Crystal, System, Theory, Remark, Result
the reaction Rh(EtCp)(cod)* → Rh(cod)* + (EtCp)* on Rh(211) precovered with 7.3 CO per nm², "1.78 nm² cell, cod: 1,5-cyclooctadiene", rev-vdW-DF2, this method missed its lab check on clean surfaces' barriers, activation barrier from the adsorbed reactant 0.68 eV; energy of the transition state relative to the gas-phase reactant -1.37 eV
reaction H2* → 2 H* on Ni/Si-terminated NiSi(111) precovered with 1.9 (EtCp) per nm², in-plane cell area 1.54 nm², optB88-vdW//rev-vdW-DF2, the same calculation in rev-vdW-DF2 missed its lab check on clean surfaces' barriers, activation barrier from the adsorbed reactant 0.34 eV; reverse activation barrier from the separately adsorbed products 1.46 eV